First-principles data

## TiCoNiGa [I-4m2], at 4 GPa
HSE06 results
remark: without LO-TO splitting
highest optical phonon frequency at Γ: 316 cm-1

## Ba2Cu2Rh [R-3m, rhombohedral]
PET-MAD-S 1.6 (machine-learned potential) results
remark: without LO-TO splitting
highest optical phonon frequency at Γ: 207 cm-1

## Zn2Hg2STe3 [R3m]
Stillinger-Weber (force field) results
remark: without LO-TO splitting
highest optical phonon frequency at Γ: 392 cm-1

## AlLaMgY [F-43m, cubic]
r2SCAN results
remark: without LO-TO splitting
highest optical phonon frequency at Γ: 219 cm-1

## ordered Ta1.5Nb1.5Pt [Pmm2, orthorhombic]
PBEsol results
remark: without LO-TO splitting
highest optical phonon frequency at Γ: 267 cm-1

## NiSn2 [Fm-3m]
MACE-MPA-0 (machine-learned potential) results
remark: without LO-TO splitting
highest optical phonon frequency at Γ: 151 cm-1

## lithium zinc nitride [F-43m, cubic], +1% uniaxial strain along [111], other dimensions held
PET-OMat-S+D3(BJ) (machine-learned potential) results
remark: without LO-TO splitting
highest optical phonon frequency at Γ: 480 cm-1

## LiSi2P3 [Imm2]
SevenNet-l3i5 (machine-learned potential) results
remark: without LO-TO splitting
highest optical phonon frequency at Γ: 489 cm-1